Compound; System; Theory; Remark; Result
a-Be0.6P0.4O1.6 on top of SiGe3; -; r2SCAN with hybrid band edges; "a learned potential made the glass; this method failed its lab check"; "electron barrier 4.428 eV; hole barrier 4.246 eV"
largely disordered AuTl/a-ZrO2, with 4.5 O/nm² at the interface; -; r2SCAN with HSE06 band edges; "a learned potential made the glass; doubtful"; hole barrier 2.692 eV
selenium replacing silicon at the interface between NiSi2(110) and Si(110); 0.8×10¹⁴ cm⁻²; r2SCAN; "an idealized interface; this method failed its lab check"; "segregation energy (from the interior of Si) -1.11 eV; segregation energy (from the interior of NiSi2) -1.19 eV; shift of the electron barrier (doped less clean) -0.06 eV"
B substituting for Ge or Si at the Si0.5Ge0.5/Si(111) heterointerface; 1.95×10¹⁴ cm⁻²; HSE06; the alloy is an ordered stand-in; "energy relative to the main interface site (in place of Si, in the interior of Si) 0.29 eV; energy relative to the main interface site (in place of Si, in the first atomic layer of Si0.5Ge0.5) 0.00 eV; energy relative to the main interface site (in place of Si, in the second atomic layer of Si0.5Ge0.5) 0.00 eV; energy relative to the main interface site (in place of Si, in the interior of Si0.5Ge0.5) -0.07 eV"